SevenNet-0 (machine-learned potential) predicts that rhombohedral CuPtF6 (R-3) has an elastic constant C44 of 12.24 GPa, a VRH Poisson's ratio of 0.345, an aggregate compressional wave velocity VP of 2.827 km s⁻¹, a transverse acoustic velocity vT in polycrystalline form of 1.375 km s⁻¹ and a Debye temperature from elastic constants of 195.5 K. PET-MAD-S 1.6 (machine-learned potential) predicts that Zr3Ir2RhAl3 (P-62m) has an elastic constant C44 of 103.0 GPa, a VRH Poisson's ratio of 0.352, an aggregate compressional wave velocity VP of 4.872 km s⁻¹, a transverse acoustic velocity vT in polycrystalline form of 2.327 km s⁻¹ and a Debye temperature from elastic constants of 301.9 K. PET-OMAD-S (machine-learned potential) predicts that rhombohedral MgCdO2 (R-3m) has an elastic constant C44 of 57.35 GPa, a VRH Poisson's ratio of 0.288, an aggregate compressional wave velocity VP of 6.174 km s⁻¹, a transverse acoustic velocity vT in polycrystalline form of 3.368 km s⁻¹ and a Debye temperature from elastic constants of 500.4 K. PET-OMAD-S (machine-learned potential) gives tetragonal HfTiZnGa (I-4m2) an elastic constant C44 of 85.66 GPa, a VRH Poisson's ratio of 0.300, an aggregate compressional wave velocity VP of 4.497 km s⁻¹, a transverse acoustic velocity vT in polycrystalline form of 2.402 km s⁻¹ and a Debye temperature from elastic constants of 315.1 K.